Simulation summary

Q: What does PW6B95-D3(BJ)//ωB97X-D3(BJ) give for the gas-phase protolysis TiCp(OH)Cl2 + H2O → TiCp(OH)2Cl + HCl (remark: the same calculation in ωB97M-V missed its lab check on transition metals' reaction enthalpies)?
A: The H(products) − H(reactants) at 298 K is 34.6 kJ/mol.

Task: estimate the PBE0-D3(BJ)//ωB97X-D3(BJ) result for the gas-phase ligand-exchange reaction GeH(CH₃)₃ + Al(CH₃)₃ → Ge(CH₃)₄ + AlH(CH₃)₂ (remark: not checked against measurements).
Answer: H(products) − H(reactants) at 298 K 11.3 kJ/mol

Q: What does CCSD(T)//ωB97X-D3(BJ) give for the gas-phase ligand-exchange reaction Mo(CH₃)₂Cl₂ + Al(CH₃)₃ → Mo(CH₃)₃Cl + Al(CH₃)₂Cl (remark: not checked against measurements)?
A: The H(products) − H(reactants) at 298 K is -27.1 kJ/mol.

Q: What does r²SCAN-D4//ωB97X-D3(BJ) give for the gas-phase proton-transfer reaction GeCl₃NH₂ + NH₃ → GeCl₂(NH₂)₂ + HCl?
A: The H(products) − H(reactants) at 298 K is 39.1 kJ/mol.

Task: estimate the ωB97M-V//ωB97X-D3(BJ) result for the gas-phase ligand-exchange reaction YCl₃ + Al(C₂H₅)₃ → Y(C₂H₅)Cl₂ + Al(C₂H₅)₂Cl (remark: not checked against measurements).
Answer: H(products) − H(reactants) at 298 K 48.4 kJ/mol, Gibbs free energy of reaction at 100 °C and 1 bar 42.9 kJ/mol, Gibbs free energy of reaction at 200 °C and 1 bar 41.1 kJ/mol, Gibbs free energy of reaction at 300 °C and 1 bar 39.3 kJ/mol and Gibbs free energy of reaction at 400 °C and 1 bar 37.3 kJ/mol

Q: What does r²SCAN-D4//ωB97X-D3(BJ) give for the gas-phase protolysis AlH(CH3)2 + (CH3)3CNH2 → AlH((CH3)3CNH)(CH3) + CH4?
A: The H(products) − H(reactants) at 298 K is -102.6 kJ/mol.

Q: What does PBE0-D3(BJ)//ωB97X-D3(BJ) give for the gas-phase proton-transfer reaction Ta(CH₃)Cl₂I₂ + HI → TaCl₂I₃ + CH₄ (remark: the same calculation in ωB97M-V missed its lab check on transition metals' reaction enthalpies)?
A: The H(products) − H(reactants) at 298 K is -127.3 kJ/mol.

Q: What does r²SCAN-D4//ωB97X-D3(BJ) give for the gas-phase protolysis Mo((CH3)3CN)2Cl2 + N2H4 → Mo((CH3)3CN)2(NH2NH)Cl + HCl (remark: the same calculation in ωB97M-V missed its lab check on transition metals' reaction enthalpies)?
A: The H(products) − H(reactants) at 298 K is 39.5 kJ/mol.